[harmonic transition-state theory on optB88-vdW//rev-vdW-DF2] Cl-transfer step from adsorbed SiCl₄ to the Ru(0001) surface, SiCl₄* → SiCl₃* + Cl* (remark: the same calculation in rev-vdW-DF2 missed its lab check on barriers): log10 k_fwd (s⁻¹) at 200 °C = 10.0, log10 k_fwd (s⁻¹) at 300 °C = 10.5, log10 k_fwd (s⁻¹) at 400 °C = 10.9, log10 of the reverse reaction rate per site in s⁻¹ at unit coverages and 300 °C = -9.5, common logarithm of the reaction probability per molecule striking the surface from the gas at 300 °C = -0.4